InGaZnO$_{4}$ in a low-density amorphous state at 4.75 g/cm³, Zn atom (neighbours O at 1.92, 1.96 and 1.98 Å; H at 1.62 Å; nearest metal Zn at 2.74 Å; 1.62 Å from the defect) at interstitial H (charge -1; as H on metal; nearest metals Zn at 1.6 Å, Zn at 1.7 Å, Ga at 3.7 Å, In at 3.8 Å and Zn at 3.9 Å) by r2SCAN (remark: not checked against measurements; a learned potential made the glass; usually not the lowest form at this charge; includes a lasting rearrangement of the glass; without the cell's charged background, about 0.2 eV higher per unit of positive charge; with the core hole its sign may differ) => initial-state Zn 1s binding-energy shift (relative to its element's mean in the defect-free film) 0.17 eV, initial-state Zn 1s binding-energy shift (relative to the same atom without the defect) 0.30 eV
gaseous MoF(NH2), name: amidofluoromolybdenum by binary-encounter-Bethe (BEB) theory on Hartree-Fock orbitals with an ωB97M-V threshold (remark: not checked against measurements; Hartree-Fock's electronic state may differ from DFT's) => total electron-impact ionization cross section at 8 eV 0.00430 Å², total electron-impact ionization cross section at 10 eV 0.244 Å², total electron-impact ionization cross section at 12 eV 0.647 Å², total electron-impact ionization cross section at 15 eV 1.53 Å², total electron-impact ionization cross section at 20 eV 3.19 Å², total electron-impact ionization cross section at 30 eV 5.61 Å²
bare Mo(110), ordered monolayer of the thiol C6H5F9S (R-SH → RS* + ½ H2, R = 1H,1H,2H,2H-perfluorohexyl), 2.38 molecules per nm², 1 per cell by rev-vdW-DF2 (remark: not checked against measurements) => reaction energy per molecule (from the uncoated surface and the gas, negative if favourable) -2.90 eV, reaction energy per area (from the uncoated surface and the gas, negative if favourable) -6.9 eV/nm², work function of the uncoated surface 4.83 eV
the gas-phase reaction B(NH2)3 → B(NH2)2 + NH2 by PBE0-D3(BJ) (remark: not checked against measurements) => bond dissociation enthalpy at 298 K 504.5 kJ/mol, reaction entropy at 298 K and 1 bar 145 J/(mol K)